Within TASK, an O vacancy near the interface of HfO2/SiO2 on Si(110) (1.6 Å into the amorphous SiO2 from interface 2, the first interface of SiO2 with HfO2, at a site bonded to 2 Si) (remark: one site in one model; one charge is only metastable; not converged with the cell's size; the same calculation in HSE06 missed its lab check) is found to have a transition level above valence band of Si (+2/+1) of -0.01 eV, a transition level above valence band of Si (+2/0) of -1.39 eV and a transition level above valence band of Si (+1/0) of -2.76 eV.

interstitial H near the interface of SiO2 on Si(001) (model 2) (1.9 Å into the Si from interface 2, bonded to 2 Si at charge +1, bonded to 1 Si at charge -1) was studied in TASK (remark: one site in one model; the same calculation in HSE06 missed its lab check), where its transition level above valence band of Si (+1/0) equals 0.34 eV and its transition level above valence band of Si (0/-1) equals 0.55 eV.

Within DFT-HSE06, silicon dangling bond with two N neighbors and one O neighbor, near the interface between Si(001) and Si₄O₅N₂ (d_int = 1.9 Å (in a-Si₄O₅N₂, from interface #1)) (remark: one site in one model; one charge is only metastable; this method missed its lab check) is found to have a transition level above valence band of Si (0/-1) of 1.59 eV, a transition level below conduction band of Si (0/-1) of -0.47 eV, a transition level above valence band of amorphous Si4O5N2 (0/-1) of 4.03 eV and a transition level below conduction band of amorphous Si4O5N2 (0/-1) of 1.98 eV.

Within HISS, a single Si vacancy in the near-interface region of HfO₂ on (001)-oriented Si (HfO₂/Si(001) interface 1 at the upper face of the Si, 1.7 Å deep in Si, site with Si coordination number 4) (remark: one site in one model; a metastable level in HSE06; not converged with the cell's size; the same calculation in HSE06 missed its lab check) is found to have a transition level above valence band of Si (0/-1) of 0.74 eV.

Within DFT-HSE06, nitrogen vacancy (V_N) in the vicinity of the Si₃N₄/Si(111) interface (interface 2, depth 5.1 Å into a-Si₃N₄, 3 silicon neighbors) (remark: one site in one model; one charge is only metastable; not converged with the cell's size; this method missed its lab check) is found to have a transition level above valence band of Si (+1/0) of 1.84 eV, a transition level below conduction band of Si (+1/0) of -0.72 eV, a transition level above valence band of amorphous Si3N4 (+1/0) of 3.18 eV, a transition level below conduction band of amorphous Si3N4 (+1/0) of 1.26 eV, a transition level above valence band of Si (+1/-1) of 1.20 eV and a transition level below conduction band of Si (+1/-1) of -0.08 eV.